Computed values

* La in place of Al at the 180° domain wall on (10-10) in wurtzite AlN, the zigzag inversion boundary IDB*, charge 0, one defect per 93 Å² of wall, wall moving held flat: r2SCAN+rVV10 (remark: not checked against measurements) barrier for the wall to step through the defect (easier direction) 3.476 eV, barrier for the wall to step through the defect (harder direction) 3.521 eV, highest overall climb for the wall to pass the defect (easier direction) 3.613 eV, highest overall climb for the wall to pass the defect (harder direction) 3.666 eV, barrier for the same area of wall without the defect 3.109 eV
* adsorbed TaNCl2 species on the N-terminated (10-11) facet of ε-phase TaN: rev-vdW-DF2 (remark: some starts fell apart, so it may be short-lived) shortest bond from adsorbate Ta to surface N 2.26 Å, shortest bond from adsorbate Ta to surface Ta 2.75 Å, shortest bond from adsorbate Cl to surface Ta 2.53 Å, shortest bond from adsorbate N to surface Ta 2.05 Å, longest Ta-Cl bond length within the adsorbate 2.46 Å, Ta-N bond length within the adsorbate 1.89 Å
* polar orthorhombic (Pca21) HfO2 with Gd on 3.12% of the cation sites and F on 1.56% of the anion sites, stress-free, one quasi-random Hf31GdO63F cell, uniform polarization reversal with oxygen crossing the cation planes, through Pbcm: r2SCAN+rVV10 mean travel of the anions relative to the cations 0.694 Å, effective charge of an anion over its travel -2.01 e
* reaction chain-C6* → 2 CCC* on Si-terminated tetragonal WSi2(112), chain-C6: a chain of bare carbon atoms: rev-vdW-DF2 C-C distance in the transition state (breaking bond) 2.62 Å, magnitude of the transition state's imaginary frequency (rigid slab) 275 cm-1, net Bader charge on the adsorbate in the transition state -6.21 e, zero-point correction to the forward barrier -0.10 eV
* prereactive complex in the gas-phase abstraction reaction of WOCl4 with CH3 forming WOCl3 and CH3Cl, S = 1/2: ωB97M-V//ωB97X-D3(BJ) (remark: not checked against measurements; strong spin-orbit coupling is left out) enthalpy at 298 K relative to the separated reactants -21.4 kJ/mol
* Pd adatom on suspended graphene with a double vacancy in which 4 of the edge carbons are substituted by O, TS for passing through the sheet: r2SCAN+rVV10 distance from the sheet's mid-plane 1.98 Å, Bader charge of Pd 0.46 e, Hirshfeld moment of Pd 0.00 μB, net spin moment 0 μB, shortest Pd-C distance 1.90 Å, shortest Pd-O distance 1.96 Å
* splitting of chemisorbed CH2NH2 into adsorbed CHNH2 and a hydrogen adatom on Al-terminated RuAl(100): r2SCAN+rVV10//rev-vdW-DF2 (remark: not checked against measurements) reaction energy (each species adsorbed separately) 1.22 eV
* Mo-substitutional Ti in freestanding ML 2H-MoS2: r2SCAN+rVV10 (remark: not checked against measurements) formation energy when neutral (from hcp Ti and bcc Mo) -0.21 eV
* an isolated pair of neutral B and Te atoms, lowest electronic state found, relative to the separate atoms: scalar-relativistic MP2 (remark: not checked against measurements) interaction energy (0.45 Å apart) 773.6 eV, interaction energy (0.5 Å apart) 582.6 eV, interaction energy (0.6 Å apart) 336.5 eV, interaction energy (0.7 Å apart) 201.0 eV, interaction energy (0.8 Å apart) 125.1 eV, interaction energy (0.9 Å apart) 80.39 eV
* clean W-terminated WC(0001) surface with an adsorbed Ag_4 cluster, best structure from the search, no reaction with the substrate: GGA-PBEsol (remark: the same calculation in r2SCAN+rVV10 missed its lab check; a larger cell may hold a lower, longer shape) binding energy per atom against isolated adatoms (positive if bound) 0.10 eV, energy to detach one atom as an isolated adatom 0.20 eV, energy per atom relative to the bulk metal -0.03 eV, binding energy per atom against free atoms (positive if bound) 3.12 eV, energy to split into adsorbed clusters of 2 and 2 atoms 0.45 eV
* H⁻ formation from gaseous MnH(CO)2 by electron-induced ion-pair dissociation, leaving Mn(CO)2⁺: PBE0-D3(BJ)//ωB97X-D3(BJ) (remark: not checked against measurements; a ground state's spin is unsure) thermochemical threshold energy at 0 K 8.34 eV
* amorphous indium-gallium oxide (2:1 In:Ga), O atom (bonded to 1 In and 2 Ga; 3.35 Å from the defect) at an O vacancy (charge +2; the missing O was bonded to 2 In and 1 Ga; nearest metals Ga at 1.8 Å, In at 2.5 Å, In at 2.6 Å, In at 2.9 Å and In at 3.4 Å): r²SCAN (remark: not checked against measurements; a learned potential made the glass; includes a lasting rearrangement of the glass; without the cell's charged background, about 0.2 eV higher per unit of positive charge; with the core hole its sign may differ) initial-state O 1s binding-energy shift (relative to its element's mean in the defect-free film) 0.55 eV, initial-state O 1s binding-energy shift (relative to the same atom without the defect) 0.00 eV
* diamond-cubic Ge (Fd-3m), As on Ge's site, charge +1: GGA-PBEsol (remark: the host's gap nearly or wholly closes in this functional) stretching force constant between As and Ge (the 4 nearest Ge) 5.2 eV/Å²
* Ta5N6 (P63/mcm), Al on Ta's site, the lowest of the inequivalent sites: PBEsol on r2SCAN geometries (remark: not checked against measurements) solution energy (against bulk Al and bulk Ta) -0.41 eV
* reaction AlH(CH3)2* → AlH(CH3)* + CH3* on Al/Ni-terminated NiAl(110) precovered with 8.5 CO per nm², supercell area of 0.94 nm²: optB88-vdW//rev-vdW-DF2 (remark: the same calculation in rev-vdW-DF2 missed its lab check on clean surfaces' barriers) activation barrier from the adsorbed reactant 0.57 eV
* near-interfacial V_O defect containing 2 added H atoms, a-HfO2 on a-In2O3, z = 0.6 Å into amorphous In2O3, with z = 0 at interface 1: TASK (remark: one site in one model; a metastable level in HSE06; the glass itself may hold the carrier; the passivant doesn't stay bonded at the defect; the same calculation in HSE06 missed its lab check) transition level above valence band of amorphous In2O3 (+3/+2) 0.51 eV
* F⁺ fragment ion production via e⁻ + MoHF5 → MoHF4 + F⁺ + 2e⁻ in the gas phase: CCSD(T)//ωB97X-D3(BJ) (remark: not checked against measurements; some of this molecule's thresholds have a large triples correction) thermochemical threshold energy at 0 K 20.70 eV
* clean NiSi(010) surface (indexed in Pnma with b as the shortest axis), surface Ni atom (bonded to 5 Si, and to Hf of the adsorbate; 0.2 Å below the adsorbate-free surface's top heavy atom) beside intact adsorbed HfCl4, θ = 0.89 nm⁻²: PBEsol ΔSCF on r2SCAN+rVV10 geometries (remark: its lab check passed, but had no case like this; the thin slab distorts; the surface is metastable, as it has a lower form) core-level Ni 2p3/2 binding-energy shift (relative to the substrate's own line) 0.10 eV
* 3C-SiC (space group F-43m) doped with 1.8×10²¹ cm⁻³ Ga occupying 3.7% of the Si sites, periodic neutral impurities, r2SCAN lattice of the undoped host, spin-orbit coupling neglected: r²SCAN (remark: the same calculation in HSE06 missed its lab check) optical effective mass (undoped host with as many holes in rigid bands) 0.715 m_e, unscreened plasma energy (undoped host with as many holes in rigid bands) 1.86 eV
* bare Mo(110), reaction Ru(EtCp)2 → C14H17Ru* + H* (by C-H scission; Ru(EtCp)2 = bis(ethylcyclopentadienyl)ruthenium) at a full inhibitor layer of bis(dimethylamino)dimethylsilane (bound by SiMe2(NMe2)2 → SiC6H17N2* + ½ H2; 2.0 per nm²), less one molecule per cell,, 1.54 nm² cell: optB88-vdW//r2SCAN+rVV10 (remark: not checked against measurements; the inhibitors move aside, over an unknown barrier) reaction energy (from the separated reactants to the adsorbed products) -2.40 eV
* amorphous In-Ga-Zn-O (In:Ga:Zn = 4:1:1), O atom (bonded to 3 In; 3.81 Å from the defect) at an O vacancy holding one H (charge +1; as H on metal; the missing O was bonded to 4 In; nearest metals In at 2.0 Å, In at 2.1 Å, In at 2.2 Å, In at 2.8 Å and In at 3.7 Å): HSE06 on r2SCAN geometries (remark: such values missed their lab check; a learned potential made the glass) quadrupole coupling C_Q of ¹⁷O 5.05 MHz
* a-HfO2 with an OH site density of 6.7 sites/nm², reaction [C4H10O3Si]H* + HfCp(NMe2)3 → [C4H10O3Si]Hf(C5H5)(NMe2)2* + HNMe2 (HfCp(NMe2)3 = (cyclopentadienyl)tris(dimethylamido)hafnium) at a full inhibitor layer of butyltrihydroxysilane (bound by Si(nBu)(OH)3 + OH* → SiC4H11O3* + H2O; 4.2 per nm²), less one molecule per cell,, surface cell area 1.19 nm²: HSE06-D3(BJ)//r2SCAN+rVV10 (remark: not checked against measurements; an unconfirmed saddle; one patch of a glass that a learned potential made; the reference layer relaxed to a lower form) transition-state energy (relative to the separated reactants) -0.72 eV, activation barrier (from the adsorbed state) 0.20 eV
* gaseous bis(tert-butylimido)bis(dimethylamido)tungsten (W(NtBu)2(NMe2)2), W atom (bonded to 4 N), molecule in isolation: RPBE ΔSCF on r2SCAN+rVV10 geometries (remark: its lab check passed, but lacked some of these elements; less sure for a transition metal in a compound) core-level W 4f7/2 binding-energy shift (relative to W bonded to 6 F in gaseous WF6) -7.32 eV
* a-Si3N4 slab terminated by NH2 (4.3 nm⁻²) and NH (4.3 nm⁻²), bis(cyclopentadienyl)dihydridomolybdenum adsorbed on a full inhibitor layer of acetylacetone (enol) (bound by Hacac + NH2* → C5H7O2* + NH3; 3.4 per nm²), surface cell area 1.16 nm²: r2SCAN+rVV10 (remark: not checked against measurements; one patch of a glass that a learned potential made; the slab has a lower form) molecular adsorption energy (negative if bound) -0.68 eV
* short-circuited Pd(001)/KNbO3(001)/Pd(001) capacitor with a tetragonal P4mm film, 16 cation planes thick, ending in NbO2 below and KO above, fcc Pd strained to fit the film, abrupt single-domain model, polarized toward the top interface, at the interface that the polarization points away from: r2SCAN+rVV10 (remark: not checked against measurements) areal density of contacts from the film's O to the electrode's Pd 12.7 per nm², shortest length of contacts from the film's O to the electrode's Pd 2.19 Å, mean length of contacts from the film's O to the electrode's Pd 2.19 Å, areal density of contacts from the film's Nb to the electrode's Pd 25.4 per nm², shortest length of contacts from the film's Nb to the electrode's Pd 3.03 Å, mean length of contacts from the film's Nb to the electrode's Pd 3.03 Å
* cubic Ni3Si (trinickel silicide) (Pm-3m), one B atom captured by the Ni monovacancy, 8 Ni and 4 Si around the boron atom: r²SCAN (remark: not checked against measurements) binding energy of interstitial B to the vacancy (positive if they attract, without zero-point energy) 1.49 eV, binding energy of interstitial B to the vacancy (positive if they attract, with zero-point energy) 1.58 eV
* near-interfacial V_O defect containing 2 added H atoms, a-Al2O3 on a-InGaZn4O7, z = 6.4 Å into amorphous InGaZn4O7, with z = 0 at interface 1: r²SCAN (remark: one site in one model; one charge is only metastable; the passivant doesn't stay bonded at the defect; a nearby site is lower; a lower state of another sort isn't counted; includes a wider rearrangement of the stack; the same calculation in HSE06 missed its lab check) transition level above valence band of amorphous InGaZn4O7 (+2/+1) 2.68 eV
* gas-phase reaction InH2(OiPr) → InH + iPrOH: PBE0-D3(BJ) (remark: not checked against measurements) activation enthalpy at 298 K (one step) 170.0 kJ/mol, activation entropy at 298 K and 1 bar (one step) 3 J/(mol K)
* Ti-doped tetragonal HfO2 (P42/nmc) with 9.38% of the cation sites substituted, zero external stress, random alloy modelled by one Hf29Ti3O64 SQS: LDA (remark: the same calculation in r2SCAN+rVV10 missed its lab check; the tetragonal cell is distorted, and is tetragonal only on average) energy relative to the polar Pca21 phase 45.7 meV per formula unit
* orthorhombic LaOs2B2 (Fddd), crystal structure from r²SCAN, cell edges a, b, c in order of increasing length: r²SCAN ballistic conductance per area (across the (111) plane) 0.282 ×10¹⁵ S/m²
* amorphous Ga-Zn oxide (Ga:Zn = 1:2), Ga atom (bonded to 4 O; 3.98 Å from the defect) at an O vacancy (charge 0; the missing O was bonded to 1 Ga and 2 Zn; nearest metals Ga at 1.5 Å, Zn at 1.6 Å, Zn at 2.0 Å, Ga at 3.1 Å and Zn at 3.6 Å): LAK on r2SCAN geometries (remark: such values missed their lab check; a learned potential made the glass; the sign means little, as η is near 1) quadrupole coupling C_Q of ⁷¹Ga -19.9 MHz
* the reaction Si2H6* + Br* → SiH3SiH2* + HBr* on Si-terminated C54-TiSi2(111): r2SCAN+rVV10//rev-vdW-DF2 (remark: the same calculation in rev-vdW-DF2 missed its lab check) activation barrier from the separately adsorbed reactants 1.09 eV